First-principles data

crystal & space group & method & result \\
\hline
CaScPdPt & F-43m & r2SCAN & bulk elastic modulus 101 GPa \\
gamma2-AuZn3 & - & r2SCAN & interband ε2 at 0.5 eV 102; interband ε2 at 0.75 eV 59; interband ε2 at 1 eV 30; interband ε2 at 1.25 eV 26; interband ε2 at 1.5 eV 31; interband ε2 at 2 eV 36 \\
BaRh5Si3 & Cmcm & r2SCAN & ωp 2.71 eV; √⟨v_F²⟩ 2.37 ×10⁵ m/s; λ × ρ0 18.0 ×10⁻¹⁶ Ω m²; ωp,min 2.21 eV; largest principal value of ωp 3.20 eV; figure of merit ρλ along the optimal transport axis 14.1 ×10⁻¹⁶ Ω m² \\
Ti2VCu & P4/mmm & r2SCAN & Ti 3d contribution to N(EF) in states per eV per Ti atom 0.90; V 3d contribution to N(EF) in states per eV per V atom 0.46; Cu 3d contribution to N(EF) in states per eV per Cu atom 0.19 \\
Y5P4Se & Immm & r2SCAN & elastic stiffness C11 170 GPa; elastic stiffness C12 29.5 GPa; elastic stiffness C13 68.6 GPa; elastic stiffness C22 214 GPa; elastic stiffness C23 29.4 GPa; elastic stiffness C33 167 GPa \\
NaLiPuO3 & P21/m & r2SCAN & magnetization M 0.67 μB per atom \\
NdVGe3 & P63/mmc & r2SCAN & shear modulus 64.9 GPa; Young's modulus E 158 GPa; Poisson's ratio 0.22; ρ_calc 7.14 g/cm3; K 92.7 GPa; universal anisotropy index A^U 0.06 \\
Zr10GeBi6 & P-31m & r2SCAN & mean Bader charge on zirconium atoms 1.06 e; mean Bader charge on germanium atoms -1.69 e; mean Bader charge on bismuth atoms -1.49 e \\
Ho3Cu4Sn4 & C2/m & r2SCAN & ωp 3.14 eV; √⟨v_F²⟩ 6.19 ×10⁵ m/s; λ × ρ0 33.0 ×10⁻¹⁶ Ω m²; ωp,min 2.49 eV; largest principal value of ωp 3.82 eV; figure of merit ρλ along the optimal transport axis 23.8 ×10⁻¹⁶ Ω m² \\
K3Au2 & Immm & r2SCAN & ρλ along the worst axis 51.2 ×10⁻¹⁶ Ω m² \\
Y6CoI10 & P-1 & HSE06 & theoretical bandgap 0.68 eV \\
ScMnAl5 & P4/mmm & r2SCAN+SOC & MAE/V 0.16 MJ/m³; magnetocrystalline anisotropy (MCA) 0.12 meV per magnetic atom \\